DFT results

r²SCAN+rVV10 predicts that silver tin telluride (Ag$_6$SnTe$_4$) [Fmm2] has a field gradient's asymmetry (Sn) of 0.39.

r2SCAN meta-GGA predicts that tantalum platinum germanide (TaPtGe) [Pnma] has a field gradient's asymmetry (Ge) of 0.18.

r2SCAN meta-GGA gives Pt2EuLaGe4 [Amm2, #38] a field gradient's asymmetry (Eu) of 0.40.

r2SCAN meta-GGA gives Sc$_2$Mg$_2$CuAgAu$_2$ [P$\bar{4}$m2] a field gradient's asymmetry (Mg) of 0.22.

r2SCAN meta-GGA gives NbMoRhIr intermetallic [Pmmm] a field gradient's asymmetry (Mo) of 0.00.

r2SCAN meta-GGA predicts that lanthanum palladium platinum germanide (La$_3$Pd$_2$Pt$_2$Ge$_4$) [Immm] has a field gradient's asymmetry (Pd) of 0.09, a field gradient Vzz (Pt) of 35.2 ×10²¹ V/m² and a field gradient's asymmetry (Pt) of 0.46.

r2SCAN meta-GGA predicts that Li2MgPt2Si2 [R-3m] has a field gradient's asymmetry (Pt) of 0.00.

r²SCAN+U predicts that bismuth nickel iridium oxide (BiNiIrO$_6$) [P4$_2$nm] has a field gradient's asymmetry (Ni) of 0.32.

r2SCAN meta-GGA predicts that Ba2Sr5Au4 [C2/m] has a field gradient's asymmetry (Ba) of 0.15.

r2SCAN meta-GGA predicts that CrMnIr$_6$ intermetallic [P$\bar{6}$m2] has a field gradient's asymmetry (Mn) of 0.42.

r²SCAN+rVV10 gives BaPdPtBi$_2$ intermetallic [P2$_1$/m] a field gradient's asymmetry (Ba) of 0.20.

r2SCAN meta-GGA gives LaAu4Ge [Cmcm] a field gradient's asymmetry (La) of 0.50.

r2SCAN meta-GGA gives calcium yttrium boride (CaYB) [Cmcm] a field gradient's asymmetry (B) of 0.03.

r2SCAN meta-GGA gives Sc$_2$HfAu$_3$ intermetallic [Cmmm] a field gradient's asymmetry (Hf) of 0.49.

r2SCAN meta-GGA predicts that Ca2Au6GeSi [Pmmn] has a field gradient's asymmetry (Ge) of 0.04.

r2SCAN meta-GGA gives Ni$_2$Rh$_2$Ir$_5$ intermetallic [C2/m] a field gradient's asymmetry (Ni) of 0.35.